Simulation summary

GGA-PBEsol run on Hg2SnSTeSe [Cmcm] finished: volume = 24.6 Å³/atom
AM05 run on rhombohedral CdLa2MnO6 [R3, No. 146], R3 configuration, 57% heteroatomic pairs (remark: doubtful: it includes the strain energy of another functional's geometry) finished: energy relative to the R-3 order = 66.30 meV/atom
GGA-PBEsol run on orthorhombic Ag2MgSe4Te [Cmmm, No. 65] finished: density of states within about 0.4 eV of the Fermi level = 0.508 states/eV per atom, energy relative to the Imma order with 46% unlike pairs = 103.3 meV/atom
r²SCAN run on tetragonal Ag5Cl4H [I4/mmm, No. 139] finished: calculated band gap = 0.77 eV
GGA-PBEsol run on hexagonal Ru3V [P63/mmc, No. 194], +3.6% [0001]/[11-20] shear strain finished: density of states within about 0.2 eV of the Fermi level = 1.347 states/eV per atom, energy relative to the unstrained cell = 6.399 meV/atom, shear stress = 4.372 GPa
BEEF-vdW run on rhombohedral Cd4Se2SnTe3 [R3m, No. 160] (remark: doubtful: it includes the strain energy of another functional's geometry) finished: formation energy = -0.35 eV/atom
LDA run on orthorhombic Al3Sb2Se [Immm, No. 71] (remark: doubtful: it includes the strain energy of another functional's geometry) finished: formation energy = -0.20 eV/atom
optPBE-vdW run on orthorhombic Ni2Sc7Te2 [Imm2, No. 44] (remark: doubtful: it includes the strain energy of another functional's geometry) finished: formation energy = -0.65 eV/atom
BLYP run on CdZn5O6 [P3m1] finished: volume = 13.6 Å³/atom
HSE run on rhombohedral MnPtS2 [R-3m, No. 166] finished: largest spin moment on one atom = 2.380 μB
GGA-PBEsol run on tetragonal FeMn3Pt4 [P4/mmm, No. 123], fixed Mn3FeCo4 cell finished: calculated band gap = 0.00 eV
GGA-PBEsol run on Cl3Fe, free-standing 2D crystal (remark: not the ground state) finished: largest spin moment on one atom = 3.799 μB
r²SCAN run on trigonal Bi2KTlZn2 [P-3m1, No. 164] finished: density of states within about 0.2 eV of the Fermi level = 0.070 states/eV per atom
SevenNet-l3i5 (machine-learned potential) run on tetragonal BaO6V4 [P4/mmm, No. 123] finished: elastic constant C44 = 65.14 GPa, Poisson's ratio (Hill average) = 0.191, longitudinal speed of sound in a polycrystal = 6.277 km/s, transverse speed of sound in a polycrystal = 3.879 km/s, elastic Debye temperature = 552.7 K
r²SCAN run on TiRuAs2O8 [Amm2] finished: density = 4.667 g/cm³, mean distance to the nearest neighbour = 1.843 Å, lattice constant a = 5.339 Å, lattice constant b = 3.744 Å, lattice constant c = 15.20 Å, mean distance from the As site to its 6 nearest neighbours = 2.207 Å
GGA-PBEsol run on Ba2NiP2 [I4/mmm] finished: net magnetic moment = 0.17 μB/atom